Computed values

Within B3LYP-D4/C-PCM, the first transition state in the aqueous cleavage of the Si-O bond of Si(OH)2F-OSi(OH)3 (a cluster model of SiO2) by NH3 (3 further explicit waters, etchant at 1 mol/L, associative path; at this point: Si-N forms) is found to have a Si-O distance (bond to the leaving group) of 1.625 Å, a magnitude of the imaginary frequency of 81 cm-1, a Si-N distance (forming bond) of 2.727 Å and an angle between the forming bond and the bond to the leaving group of 80 degrees.

the first transition state in the aqueous cleavage of the Si-O bond of SiF3-OSiH3 (a cluster model of SiO2) by water (helped by H2PO4⁻) (3 further explicit waters, etchant at 1 mol/L, associative path; at this point: Si-O forms) was studied in B3LYP-D4/C-PCM, where its Si-O distance (bond to the leaving group) equals 1.596 Å, its magnitude of the imaginary frequency equals 158 cm-1, its Si-O distance (forming bond) equals 2.239 Å and its angle between the forming bond and the bond to the leaving group equals 85 degrees.

the first transition state in the aqueous cleavage of the Si-O bond of SiF3-OAs(OH)2 (a cluster model of arsenic-doped oxide) by acid hydrolysis with H3O⁺ (3 further explicit waters, etchant at 1 mol/L, associative path; at this point: Si-O forms) was studied in B3LYP-D4/C-PCM, where its Si-O distance (bond to the leaving group) equals 1.604 Å, its magnitude of the imaginary frequency equals 156 cm-1, its Si-O distance (forming bond) equals 2.270 Å and its angle between the forming bond and the bond to the leaving group equals 81 degrees.

Within B3LYP-D4/C-PCM, the intermediate in the aqueous cleavage of the Si-O bond of Si(OSiH3)2F-OSiH3 (a cluster model of SiO2) by HCl (3 further explicit waters, etchant at 1 mol/L, its parts already together, associative path; at this point: adduct) is found to have a Si-O distance (bond to the leaving group) of 1.660 Å, a Si-Cl distance (new bond) of 2.407 Å and an angle between the new bond and the bond to the leaving group of 87 degrees.

Within B3LYP-D4/C-PCM, the second transition state in the aqueous cleavage of the Si-O bond of Si(OSiH3)2(NH2)-OSiH3 (a cluster model of silicon oxynitride) by HF with H3O⁺ (3 further explicit waters, etchant at 1 mol/L, its parts already together, associative path; at this point: Si-O forms) is found to have a Si-O distance (bond to the leaving group) of 1.741 Å, a magnitude of the imaginary frequency of 68 cm-1, a Si-O distance (forming bond) of 2.943 Å and an angle between the forming bond and the bond to the leaving group of 86 degrees.

the first activated complex in the rupture of the Si-O bond of the SiO₂ model cluster Si(OSiH₃)₂F-OSiH₃ by the combined action of H₃PO₄ and H₃O⁺ in aqueous medium (3 further explicit waters, etchant at 1 mol/L, its parts already together, associative path; at this point: Si-O forms) was studied in B3LYP-D4/C-PCM, where its Si-O distance (bond to the leaving group) equals 1.610 Å, its magnitude of the imaginary frequency equals 90 cm-1, its Si-O distance (forming bond) equals 2.321 Å and its angle between the forming bond and the bond to the leaving group equals 80 degrees.

Within B3LYP-D4/C-PCM, the first transition state in the aqueous cleavage of the Si-O bond of Si(OH)3-OH by HF2⁻ (1 further explicit water, etchant at 1 mol/L, associative path; at this point: Si-F forms) is found to have a Si-O distance (bond to the leaving group) of 1.689 Å, a magnitude of the imaginary frequency of 136 cm-1, a Si-F distance (forming bond) of 2.119 Å and an angle between the forming bond and the bond to the leaving group of 178 degrees.

Within B3LYP-D4/C-PCM, the second intermediate in the aqueous cleavage of the Si-O bond of Si(OSiH3)(OH)2-OSiH3 (a cluster model of SiO2) by HF with H3O⁺ (3 further explicit waters, etchant at 1 mol/L, its parts already together, associative path; at this point: adduct) is found to have a Si-O distance (bond to the leaving group) of 1.662 Å, a Si-F distance (new bond) of 1.731 Å and an angle between the new bond and the bond to the leaving group of 91 degrees.

Within B3LYP-D4/C-PCM, the third transition state in the aqueous cleavage of the Si-O bond of Si(NH2)3-OSiH3 (a cluster model of silicon oxynitride) by HF (3 further explicit waters, etchant at 1 mol/L, associative path; at this point: Si-F forms) is found to have a Si-O distance (bond to the leaving group) of 1.674 Å, a magnitude of the imaginary frequency of 91 cm-1, a Si-F distance (forming bond) of 2.598 Å and an angle between the forming bond and the bond to the leaving group of 78 degrees.

Within B3LYP-D4/C-PCM, the third intermediate in the aqueous cleavage of the Si-O bond of SiF3-OSi(OH)2F (a cluster model of SiO2) by H3PO4 (3 further explicit waters, etchant at 1 mol/L, associative path; at this point: adduct) is found to have a Si-O distance (bond to the leaving group) of 1.904 Å.

Within B3LYP-D4/C-PCM, the second transition state in the aqueous cleavage of the Si-O bond of Si(CH3)-O at a corner of the cage Si4O6, whose other corners bear H (a cluster model of a low-k organosilicate) by HF (3 further explicit waters, etchant at 1 mol/L, associative path; at this point: Si-O breaks and 2 H transfers) is found to have a Si-O distance (bond to the leaving group) of 1.972 Å and a magnitude of the imaginary frequency of 427 cm-1.

Within B3LYP-D4/C-PCM, Si(OH)₃-OAs(OH)₂ in an aqueous medium (starting structure, before any attack on the bond at the dash) is found to have a Si-O distance (bond to the leaving group) of 1.640 Å.

Within B3LYP-D4/C-PCM, the first transition state in the aqueous cleavage of the Si-O bond of Si(OSiH3)2(NH2)-OSiH3 (a cluster model of silicon oxynitride) by H3PO4 (3 further explicit waters, etchant at 1 mol/L, associative path; at this point: Si-O forms and H transfer) is found to have a Si-O distance (bond to the leaving group) of 1.616 Å, a magnitude of the imaginary frequency of 73 cm-1, a Si-O distance (forming bond) of 2.202 Å and an angle between the forming bond and the bond to the leaving group of 85 degrees.

Within B3LYP-D4/C-PCM, the first transition state in the aqueous cleavage of the Si-O bond of Si(CH3)2F-OSiH3 (a cluster model of a low-k organosilicate) by HF (3 further explicit waters, etchant at 1 mol/L, associative path; at this point: Si-F forms and 2 H transfers) is found to have a Si-O distance (bond to the leaving group) of 1.704 Å, a magnitude of the imaginary frequency of 462 cm-1, a Si-F distance (forming bond) of 1.928 Å and an angle between the forming bond and the bond to the leaving group of 85 degrees.

Within B3LYP-D4/C-PCM, the second transition state in the aqueous cleavage of the Si-O bond of SiF3-OSiH3 (a cluster model of SiO2) by OH⁻ with N(CH3)4⁺ (3 further explicit waters, etchant at 1 mol/L, its parts already together, associative path; at this point: Si-O forms) is found to have a Si-O distance (bond to the leaving group) of 1.697 Å, a magnitude of the imaginary frequency of 59 cm-1, a Si-O distance (forming bond) of 3.117 Å and an angle between the forming bond and the bond to the leaving group of 83 degrees.

Within B3LYP-D4/C-PCM, the first intermediate in the cleavage of the Si–O bond of the SiO₂ cluster model Si(OSiH₃)(OH)₂-OSiH₃ by HF in aqueous solution (1 further explicit water, etchant at 1 mol/L, associative path; at this point: adduct) is found to have a Si-O distance (bond to the leaving group) of 1.650 Å, a Si-F distance (new bond) of 1.704 Å and an angle between the new bond and the bond to the leaving group of 94 degrees.

Within B3LYP-D4/C-PCM, the second intermediate in the aqueous cleavage of the Si-O bond of SiF3-OSiH3 (a cluster model of SiO2) by H3PO4 with H3O⁺ (3 further explicit waters, etchant at 1 mol/L, its parts already together, associative path; at this point: adduct) is found to have a Si-O distance (bond to the leaving group) of 1.835 Å.

Within B3LYP-D4/C-PCM, the fourth intermediate in the aqueous cleavage of the Si-O bond of Si(OH)F2-OSiH3 (a cluster model of SiO2) by HF2⁻ with NH4⁺ (3 further explicit waters, etchant at 1 mol/L, its parts already together, associative path; at this point: adduct) is found to have a Si-O distance (bond to the leaving group) of 1.940 Å.

Within B3LYP-D4/C-PCM, the second transition state for hydrolysis of the Si–O bond in the SiO₂ cluster model Si(OH)₃-OSi(OH)₃ in water (2 further explicit waters, in pure water, associative path; at this point: H transfer) is found to have a Si-O distance (bond to the leaving group) of 1.742 Å and a magnitude of the imaginary frequency of 322 cm-1.

Within B3LYP-D4/C-PCM, the first intermediate in the aqueous cleavage of the Si-O bond of Si(OH)3-OSn(OH)3 (a cluster model of a silicate of Sn) by H3PO4 (3 further explicit waters, etchant at 1 mol/L, associative path; at this point: adduct) is found to have a Si-O distance (bond to the leaving group) of 1.637 Å.

the second intermediate in the aqueous cleavage of the Si-O bond of SiH3-OH by HF (3 further explicit waters, etchant at 1 mol/L, associative path; at this point: adduct) was studied in B3LYP-D4/C-PCM, where its Si-O distance (bond to the leaving group) equals 2.362 Å, its Si-F distance (new bond) equals 1.671 Å and its angle between the new bond and the bond to the leaving group equals 178 degrees.

the third transition state in the aqueous cleavage of the Si-O bond of Si(OH)3-OPO(OH)2 (a cluster model of phosphosilicate glass) by water (3 further explicit waters, in pure water, associative path; at this point: Si-O breaks) was studied in B3LYP-D4/C-PCM, where its Si-O distance (bond to the leaving group) equals 2.186 Å and its magnitude of the imaginary frequency equals 134 cm-1.

the intermediate in the aqueous cleavage of the Si-O bond of Si(CH(CH3)2)(OH)2-OSiH3 (a cluster model of a low-k film or a silane's monolayer) by water (3 further explicit waters, in pure water, associative path; at this point: adduct) was studied in B3LYP-D4/C-PCM, where its Si-O distance (bond to the leaving group) equals 1.772 Å.

the second intermediate in the aqueous cleavage of the Si-O bond of Si(OSiH3)(OH)F-OSiH3 (a cluster model of SiO2) by water (helped by H3PO4) (3 further explicit waters, etchant at 1 mol/L, associative path; at this point: adduct) was studied in B3LYP-D4/C-PCM, where its Si-O distance (bond to the leaving group) equals 1.785 Å.